Calculated properties

We ran LAK ΔSCF on r2SCAN geometries on a Zn atom (neighbours O at 1.84, 1.85 and 1.96 Å; nearest metal Zn at 2.96 Å; 2.01 Å from the defect) at an O vacancy (charge +2; the missing O was bonded to 1 Ga and 3 Zn; nearest metals Zn at 2.0 Å, Zn at 2.0 Å, Ga at 2.2 Å, Zn at 2.8 Å and Ga at 3.0 Å) in amorphous multicomponent oxide with In, Ga and Zn cations in a mole ratio of 1:3:6 (remark: not checked against measurements; a learned potential made the glass; includes a lasting rearrangement of the glass; without the cell's charged background, about 0.2 eV higher per unit of positive charge) and found that its Zn 2p binding energy relative to the average for zinc in the defect-free film is 1.07 eV.
When the aqueous cleavage of the Hf-N bond of HfF3-NH2 (a cluster model of the oxidised surface of a nitride of Hf) by H2O2 (keeping its O-O bond) (3 further explicit waters, etchant at 1 mol/L, a path on which the metal first binds the new group) is calculated with LC-ωPBE-D3(BJ)/SMD//B3LYP-D4 (remark: this method missed its lab check; the metal has fewer neighbors than in many solids, so may react far more easily than its film; the metal may hold too few waters; ωB97M-V's barriers on metals are below measured ones), the Gibbs free energy barrier at 25 °C (largest rise from the reactants or any preceding minimum) is 49.9 kJ/mol and the base-10 logarithm of the per-bond Eyring rate in s⁻¹ at 25 °C and an etchant concentration of 1 mol L⁻¹ is 4.1.
When an In atom (with a share of the trapped electrons; neighbours O at 2.19, 2.20 and 2.21 Å; nearest metal Zn at 2.75 Å; 4.07 Å from the defect) at interstitial H (charge -1; as a hydroxyl; nearest metals Zn at 2.6 Å, In at 2.6 Å, Ga at 2.6 Å, Zn at 2.6 Å and Ga at 2.7 Å) in amorphous multicomponent oxide with In, Ga and Zn cations in a mole ratio of 5:1:3 is calculated with DFT (r2SCAN) (remark: a learned potential made the glass; it may ionize in a larger cell; metals trap two of the electrons, and in HSE06 such forms are almost never as stable as charge +1; includes a lasting rearrangement of the glass), the Δn_s in the atomic sphere relative to the same atom without the defect is 0.24.
When a single Ge adatom on the Cu(110) surface is calculated with r2SCAN+rVV10, the shortest distance to an Cu atom at the most stable adsorption site is 2.44 angstrom, the vertical distance above the outermost atom of the clean surface, at the minimum-energy site is 1.17 angstrom, the Bader charge at the lowest-energy site is -0.02 e and the unsigned Hirshfeld spin moment of the adatom in its ground-state adsorption site is 0.00 μ_B.
When a free-standing wire, 0.77 nm across and running along [010], of Cu₃Al intermetallic (space group Pmmn) (20-atom periodic unit of composition Al₅Cu₁₅, a shorter than b) is calculated with PBEsol on rescaled r2SCAN geometries, the DOS at E_F is 0.489 states/(eV atom).
When an In atom (bonded to 6 O; to 5 O without the defect; 3.44 Å from the defect) at an O vacancy holding two H (charge +2; as one H on metal and a hydroxyl; the missing O was bonded to 3 In; nearest metals In at 2.2 Å, In at 2.3 Å, In at 2.4 Å, In at 3.2 Å and In at 3.2 Å) in a-In₂O₃ is calculated with DFT (r2SCAN) (remark: not checked against measurements; a learned potential made the glass; without the cell's charged background, about 0.2 eV higher per unit of positive charge; with the core hole its sign may differ), the In 1s XPS binding energy shift (initial-state approximation) referenced to the mean of all In sites in the defect-free film is 0.24 eV and the initial-state In 1s core-level binding energy shift relative to the same atom in the defect-free structure is 0.05 eV.
When the band of the S-H stretch of weakly hydrogen-bonded SH2 bonded to Zn (the 3rd highest in wavenumber of 3 such; 2 modes per cell) at the reacting site before the step S-H* + SiMe3(NMe2) → S-SiMe3* + HNMe2 on cubic (zinc-blende) ZnS(110) with H₂S adsorbed two-thirds molecularly and one-third dissociatively as SH and H, at one molecule per surface Zn site (cell area 1.2 nm²) is calculated with DFT (PBEsol) (remark: not checked against measurements), the infrared intensity per cell for polarization perpendicular to the surface is 10 km/mol.
We ran DFT (r2SCAN) on an O atom (bonded to 1 In, 1 Ga and 2 Zn; 3.68 Å from the defect) at an O vacancy holding one H (charge -1; as H on metal; the missing O was bonded to 1 In, 1 Ga and 2 Zn; nearest metals Zn at 1.3 Å, Ga at 1.9 Å, Zn at 1.9 Å, In at 2.6 Å and Ga at 3.2 Å) in a-InGaZnO₄ obtained at a quenching rate of 3 K ps⁻¹ (remark: such values missed their lab check; a learned potential made the glass; it may ionize in a larger cell; metals trap two of the electrons, and in HSE06 such forms are almost never as stable as charge +1) and found that its ¹⁷O C_Q is -3.86 MHz and its asymmetry η_Q of the quadrupole coupling tensor is 0.43.
When an extra Ca atom in hydrogenated amorphous silicon, with 10% H (charge +2, mean over cells) is calculated with DFT (r2SCAN) (remark: a learned potential made the glass; a saddle is unconfirmed), the total spin moment at the transition state (TS) of the hop is 0.0 μ_B, the nearest-neighbor distance of Ca at the transition state of migration is 2.46 angstrom and the host strain energy at the saddle point of the hop is 1.03 eV.
When the silyl-transfer reaction NiCl₂ + SiHCl₃ → Ni(SiCl₃)Cl + HCl in the gas phase is calculated with PW6B95-D3(BJ)//ωB97X-D3(BJ) (remark: not checked against measurements; an atom bridges the metal and another atom in the product), the ΔH_rxn at 298 K is 93.8 kJ/mol.
We ran HSE06 + one-dimensional multiphonon theory on a Ti dopant on a Hf site adjacent to the N interstitial (Ti_Hf–Nᵢ) in monoclinic hafnium oxide (total magnetic moment 1 μB for q = -2 and 0 μB for q = -3, metastable configuration at q = -2) (remark: one charge is never the lowest (negative U); the same atoms are lower as another defect; the host also self-traps holes; from an extrapolated curve; other routes probably dominate; such values missed their lab check badly, and real capture can be far faster) and found that its direct non-radiative multiphonon capture cross-section for holes at room temperature, defect initially in charge state -3 is 3.1e-16 cm², its direct non-radiative multiphonon capture cross-section for holes at 150 K, defect initially in charge state -3 is 1.3e-16 cm², its direct non-radiative multiphonon capture cross-section for holes at 450 K, defect initially in charge state -3 is 6.9e-16 cm², its C_p (300 K, direct multiphonon capture, defect charge q = -3 before capture) is 2.1e-09 cm³/s and its thermal activation energy of σ_p near 300 K, hole capture by the defect in charge state -3 is 0.05 eV.
When the Ar interstitial (Arᵢ) in ceria (CeO₂) (space group Fm3̄m) is calculated with DFT (r2SCAN) (remark: the guest may have taken a host atom's site), the shortest Ar–O separation, defect charge +2 is 2.53 angstrom.